First-principles data

Q: What does SevenNet-l3i5 (machine-learned potential) give for a 2D form of WMoTe₄?
A: The enthalpy of formation is -0.2 eV/atom.

Q: What does r2SCAN+D3(BJ)-ATM give for PNbO₄ [Cmcm]?
A: The enthalpy of formation is -2.4 eV/atom.